{"compound": "Hf5Sn3 intermetallic", "space_group": "P63/mcm", "system": "(21-30) slab", "method": "DFT (r2SCAN)", "workfunction [eV]": 4.49}
{"compound": "RbSc7Ta2B16O2", "space_group": "R-3m", "system": "(0001) surface", "method": "r2SCAN+rVV10", "workfunction [eV]": 2.73}
{"compound": "clinopyroxene CaZnGe2O6", "space_group": "C2/c", "method": "r2SCAN+U, scaled to measurement", "Mn²⁺ emission energy (r2SCAN+U) [eV]": 1.84}
{"compound": "Ca3Al2Hf2SiO12", "space_group": "I41/acd", "method": "an estimate of Ce³⁺'s light (r2SCAN+U ΔSCF and a learned potential's force constants, scaled to measurement)", "estimated Ce³⁺ 5d–4f photoluminescence (PL) energy [eV]": 2.70}
{"compound": "tin(IV) carbonate (Sn(CO3)2)", "space_group": "P21/c", "method": "DFT (r2SCAN)", "shear modulus μ [GPa]": 32, "Young modulus [GPa]": 77}
{"compound": "CsLuTe2", "space_group": "P63/mmc", "method": "r2SCAN+rVV10", "E_f [eV per atom]": -1.58}
{"compound": "palladium vanadium oxide (PdV2O6)", "space_group": "P-1", "system": "(010) slab", "method": "r2SCAN+U+rVV10", "γ_surf [J/m2]": 0.94}
{"compound": "YPd4HgCd", "space_group": "Cmmm", "system": "(010) surface, slab: large", "method": "RPBE", "remark": "relaxed again to a volume 13% larger than its try's", "DFT (RPBE) adsorption energy for O* [eV]": 1.98}